Computed values

crystal & space group & case & method & remark & result \\
\hline
titanium-doped Si3Ge (P-4m2) containing 7.5×10²⁰ cm⁻³ of substitutional Ti_Si (2.08% of that sublattice) & - & ordered alloy, periodic array of neutral dopants, site beside 2 Si and 2 Ge, at the undoped r2SCAN lattice, no spin-orbit coupling & r2SCAN meta-GGA & the same calculation in HSE06 missed its lab check & computed bandgap shift upon doping, measured between the host-like band edges 0.192 eV \\
non-crystalline In–Ga–Zn oxide with [In]:[Ga]:[Zn] = 1:4:1 & - & O atom (bonded to 1 In and 2 Ga; 2.42 Å from the defect) at interstitial H (charge -1; as H on metal; nearest metals Ga at 1.6 Å, Zn at 1.8 Å, Ga at 2.8 Å, Ga at 2.9 Å and Ga at 3.0 Å) & HSE06 on r2SCAN geometries & such values missed their lab check; a learned potential made the glass; usually not the lowest form at this charge & ¹⁷O quadrupole coupling constant (C_Q) 4.58 MHz \\
isolated Os adatom on Mo(110) & - & - & RPBE & the same calculation in r2SCAN+rVV10 missed its lab check on barriers & Ed (hopping, easiest direction) 0.798 eV \\
bare Ir(111) surface & - & C atom (bonded to 2 H, N and C; one of 2 alike) of intact adsorbed HNEt2, coverage 0.98 per nm² & r2SCAN on r2SCAN+rVV10 geometries & - & ground-state QTAIM charge of C 0.32 e; C Bader charge (core-hole state, incl. hole charge) -0.78 e; ΔN_Bader of the adsorbate (core-hole state minus ground state, overestimates charge transfer) 0.40 \\
CHCC(O)CHCHCC* → CHCCCHCHCC* + O* on Rh(100) & - & - & r2SCAN+rVV10//rev-vdW-DF2 & not checked against measurements & surface reaction energy ΔE, each adsorbate in its own cell -0.38 eV \\
hydroxylated α-Al2O3(0001) termination with 15.3 μ-OH/nm² & - & C atom (in C8H17Cu2N2; bonded to 2 N and C) of the adsorbed product of the step O-H* + [Cu(iPr-amd)]2 → O-Cu2(iPr-amd)* + HiPr-amd (iPr-amd = N,N'-diisopropylacetamidinato), coverage 0.73 per nm² & PBEsol ΔSCF on r2SCAN+rVV10 geometries & its lab check passed, but had no case like this; the product may have lower forms; less sure, as electrons probably drifted into a level that the hole pulls down & C 1s core ionization energy (relative to the vacuum level of the surface with no adsorbate, calibrated using one experimental peak) 290.62 eV \\
oxygen-doped GaAlAs2 (P-4m2) containing 3.4×10²⁰ cm⁻³ of substitutional O_As (1.56% of that sublattice) & - & ordered alloy, periodic array of neutral dopants, at the undoped r2SCAN lattice, site symmetry mm2, no spin-orbit coupling & r2SCAN meta-GGA & not checked against measurements; another form is close in energy, and other methods may prefer it & zone-folding-corrected conduction-band group velocity relative to the undoped band's, at the Fermi level that one electron per dopant would give 0.97; unfolded conduction-band spectral weight at the Fermi level expected for one electron per dopant 85 %; proportion of conduction-band wavefunction weight on O sites at EF assuming one electron per dopant 0.5 %; wavefunction weight of the undoped conduction band on the replaced atom, at the nominal Fermi level for one electron per impurity atom 0.6 % \\
the aqueous cleavage of the Si-N bond of SiF3-NHSiH3 (a cluster model of silicon nitride) by acid hydrolysis with H3O⁺ & - & 1 further explicit water, etchant at 1 mol/L, associative path & r2SCAN-D4/SMD//B3LYP-D4 & this method missed its lab check; with so few waters the separated reactants lie too high, so the etchant seems too reactive & relative Gibbs energy of the post-reaction complex (25 °C, separated reactants as zero) -44.0 kJ/mol \\
SnO2 model cluster Sn(OH)3-OSn(OH)3 at the second intermediate of its tin–oxygen bond cleavage by H3PO4 in aqueous medium & - & no further explicit waters, etchant at 1 mol/L, a path on which the metal first binds the new group; at this point: with the bond whole and a new group other than water on the metal & B3LYP-D4/C-PCM & - & tin–oxygen separation along the bond to the leaving group 2.177 Å \\
reconstructed amorphous SiO2 with OH, plus 2.8 HCl per nm² & - & recoil ejection of Cl from the surface, kick along the outward normal to the Cl atom, which has no covalent bonds to the surface and lies 0.25 Å below the highest atom, 1.45 nm² cell at 0 K & r2SCAN molecular dynamics & not checked against measurements; it's an ion on the surface but leaves neutral, so this includes moving an electron; may be off, as the trajectory didn't conserve energy well; a learned potential made the glass & threshold energy for recoil ejection of Cl in the form of HCl 1.88 eV \\
V_O defect in amorphous In-W oxide, In/W = 5/1 & - & mean over sites & HSE06 hybrid DFT & a learned potential made the glass; not checked against measurements; the RPA puts such levels lower in energy; single trapped electrons weren't searched, and may be lower in hybrids; leaves out sites that trap nothing; at some sites another trap is over 1 eV lower & transition level (2+/0) below Ec -0.04 eV; (+2/0) charge transition level below the conduction band minimum, after any downhill hop in each charge state -0.20 eV; +2/0 charge transition level below the conduction-band edge, without any site change between charge states 0.26 eV \\
product complex of the gas-phase protolysis Ir(MeCp)(cod) + N2H4 → Ir(NH2NH)(cod) + MeCpH & - & singlet; MeCpH: 1-methylcyclopentadiene, cod: 1,5-cyclooctadiene & ωB97M-V//ωB97X-D3(BJ) & not checked against measurements & H(298 K) − ΣH(free reactants, 298 K) 83.4 kJ/mol \\
the aqueous cleavage of the Si-Si bond of SiF3-SiF3 (a cluster model of silicon) by OH⁻ & - & 3 further explicit waters, etchant at 1 mol/L, an alternative to the lowest path found, associative path & ωB97M-V/C-PCM//B3LYP-D4 & this method missed its lab check & Gibbs free energy barrier at 25 °C (largest rise from the reactants or any preceding minimum) 45.7 kJ/mol \\
monoclinic zirconia & P21/c, No. 14 & Cl replacing O adjacent to Ta replacing Zr (Cl_O–Ta_Zr), charge +1, spin 1/2, on the O site with 3 Zr at a mean 2.09 Å, about C1 symmetry, nucleus: Ta with 6 O at 2.03 to 2.20 Å and 1 Cl at 2.37 Å, part of the defect and with the most spin & HSE06 hybrid DFT & transition-metal guests' couplings missed their lab check; the orbital term is left out, and may be large; the isotropic part lacks core polarization; in a test radical the isotropic part was over 25% off the all-electron value & ¹⁸¹Ta anisotropic hyperfine parameter b (A∥ = a + 2b) 50.7 MHz \\
wurtzite zinc oxide & P63mc, No. 186 & Pd replacing Zn (Pd_Zn), charge +2, spin 1, about C3v symmetry, nucleus: O with 1 Pd at 2.00 Å and 3 Zn at 2.01 to 2.06 Å, 2.0 Å from the atom with the most spin, mean of 3 alike & PBEsol on HSE06 geometries & - & a_iso(¹⁷O) -17.5 MHz; anisotropic ¹⁷O hyperfine coupling constant b (A∥ = a + 2b) -10.8 MHz; ¹⁷O quadrupole coupling constant -4.16 MHz; Voronoi atomic spin population ρ 0.267 electrons \\
diamond (carbon) & - & substitutional Mg adjacent to substitutional Mg (Mg_C–Mg_C), charge -2, atom: Mg with 6 C at 1.94 to 2.29 Å and 1 Mg at 2.12 Å, part of the defect & HSE06 ΔSCF on r2SCAN geometries & such values missed their lab check, which had only other elements; one k-point can split like atoms by about 0.3 eV; the frozen core may make Mg's shifts 10 to 20% too large & Mg 2p core-level binding energy shift relative to substitutional Mg on the C site in charge state -2 1.20 eV \\